Calculated properties

r2SCAN gives orthorhombic Al₃PdY (space group No. 62) an absorption of a small sphere in water (400 to 700 nm) of 15 μm²/μm³ and an absorption of a small sphere in water (700 to 1350 nm) of 6.2 μm²/μm³. r2SCAN gives tetragonal AlNi₂Sc₃ (space group No. 123) an absorption of a small sphere in water (400 to 700 nm) of 17 μm²/μm³ and an absorption of a small sphere in water (700 to 1350 nm) of 8.6 μm²/μm³. r2SCAN predicts that Ti2NiPdCu2In2 (space group P-4m2) has an absorption of a small sphere in water (400 to 700 nm) of 11 μm²/μm³ and an absorption of a small sphere in water (700 to 1350 nm) of 6.1 μm²/μm³. r2SCAN predicts that tetragonal RhVTaTi (space group No. 99) has an absorption of a small sphere in water (400 to 700 nm) of 12 μm²/μm³ and an absorption of a small sphere in water (700 to 1350 nm) of 3.9 μm²/μm³.